Formula  Space group  Case  Method  Remark  Result
amorphous In-Ga-Zn-O (In:Ga:Zn = 2:3:1)  -  O atom (neighbours Zn at 1.95 Å (which has 4 O), In at 2.09 Å (4 O), In at 2.14 Å (5 O), In at 2.24 Å (7 O); 3.15 Å from the defect) at an O vacancy (charge +1; the missing O was bonded to 2 In, 1 Ga and 1 Zn; nearest metals Zn at 1.6 Å, In at 1.9 Å, In at 2.4 Å, Ga at 2.6 Å and Ga at 3.7 Å)  HSE06 on r2SCAN geometries  a learned potential made the glass; it may ionize in a larger cell; this form is never the stable one in HSE06  spin-up minus spin-down s-electron count in the atomic PAW sphere 0.008 electrons; p contribution to the atom's net spin in its projector augmented-wave (PAW) sphere 0.052 electrons
hexagonal lanthanum oxide  P-3m1  point defect Rh$_{\mathrm{La}}$  HSE06  a further charge may be stable  lowest stable defect charge state -4 e
low-density a-InGaZnO$_{4}$ (ρ = 5.53 g/cm³)  -  Ga atom (bonded to 4 O at 1.81 to 1.88 Å) (the higher in coupling of 2 such), quenched sample no. 8, free of defects  LAK on r2SCAN geometries  such values missed their lab check; a learned potential made the glass  ⁷¹Ga quadrupole coupling C_Q (eQV_zz/h) 18.9 MHz
diamond cubic silicon  Fd-3m  point defect S$_{\mathrm{Si}}$, total magnetization (μB): 0 for q = +2, 1 for q = +1  r²SCAN  -  generalized coordinate change ΔQ, charge states +2/+1 0.41 amu^½ Å; peak atomic displacement for the +2/+1 charge-state pair 0.02 Å
the aqueous cleavage of the Ge-Si bond of Ge(GeH3)(SiH3)(OH)-SiH3 (a cluster model of SiGe) by water  -  3 further explicit waters, in pure water, direct path with no adduct  ωB97M-V/C-PCM//B3LYP-D4  this method missed its lab check  ΔG(separated reactants → reactant complex) at 25 °C 16.0 kJ mol⁻¹; Gibbs free energy of the transition state (Ge–O formation, Ge–Si cleavage and H transfer) relative to the separated reactants at 25 °C 169.8 kJ mol⁻¹; ΔG$_{PC}$ relative to isolated reactants (T = 25 °C) 5.4 kJ mol⁻¹
aqueous cleavage of the Si-Si bond of Si(SiH3)(PH2)(OH)-SiH3 (a cluster model of silicon with phosphorus) by water  -  3 additional explicit water molecules, pure water, associative mechanism  ωB97M-V/C-PCM//B3LYP-D4  this method missed its lab check; in ωB97M-V/SMD it lies below a neighboring minimum, so is no barrier from that side  relative Gibbs free energy of TS1 (Si-O bond forming and 2 H transfers, 25 °C, separated reactants set to zero) 102.8 kJ mol⁻¹
silicon–oxygen bond rupture in a cluster model of P2O5–SiO2 glass, SiF$_{3}$-OPO(OH)$_{2}$, on reaction with the HF$_{2}$⁻ anion in aqueous media  -  associative pathway, 3 additional explicit waters, etchant concentration 1 mol/L  ωB97M-V/C-PCM//B3LYP-D4  this method missed its lab check  ΔG$_{PC}$ relative to isolated reactants (T = 25 °C) -103.8 kJ mol⁻¹
MgO  Fm-3m  N on O's site  DD-RSH-CAM  the carriers may be the host's own; a charge may not be stable; a further charge may be stable; this method missed its lab check  max. stable charge state q 3 e
adatom-bearing Ru(0001)  -  added Ru atom (originally bonded to 3 Ru) carrying 2 Cl and 2 CO, A = 1.57 nm² per surface cell  r2SCAN+rVV10  a state may be metastable; its electronic state is in doubt  atoms-in-molecules (AIM) Bader charge of Ru 0.55 e; Q$_{Bader}$(ligands, total) -1.79 e; outward relaxation of the Ru atom 0.24 Å; minimum bond length of the Ru atom to the surface 2.40 Å; remaining back-bond count of the Ru atom to the surface 3
an isolated pair of neutral Li and Mo atoms  -  lowest electronic state found, relative to the separate atoms  scalar-relativistic LDA  not checked against measurements  interaction potential at an internuclear distance of 0.8 Å 64.46 eV; interaction potential at an internuclear distance of 0.9 Å 40.46 eV; interaction potential at an internuclear distance of 1 Å 25.38 eV; interaction potential at an internuclear distance of 1.1 Å 15.99 eV; interaction potential at an internuclear distance of 1.2 Å 10.26 eV; interaction potential at an internuclear distance of 1.3 Å 6.812 eV
the gas-phase reaction SiH2Me2 + H2O → SiH2Me(OH) + CH4  -  -  ωB97M-V//PBE0-D3(BJ)  -  ΔH_298K for the reaction -93.8 kJ mol⁻¹; ΔG$_{rxn}$ at 298 K and 1 bar -93 kJ mol⁻¹; ΔG$_{rxn}$ at 500 K and 1 bar -92 kJ mol⁻¹; ΔG$_{rxn}$ at 700 K and 1 bar -90 kJ mol⁻¹
CoSi$_{2}$ (cobalt disilicide)  Fm-3m  freestanding 0.71-nm-thick (100)-oriented thin film, 5 atomic planes, both outermost planes Si, [011] transport at 300 K  RPBE on rescaled r2SCAN geometries  not checked against measurements  ballistic conductance per width G/W at -0.2 eV relative to the Fermi level 9.09 G₀/nm; ballistic conductance per width G/W at -0.1 eV relative to the Fermi level 7.35 G₀/nm; ballistic conductance per width G/W at +0.1 eV relative to the Fermi level 6.28 G₀/nm; ballistic conductance per width G/W at +0.2 eV relative to the Fermi level 6.74 G₀/nm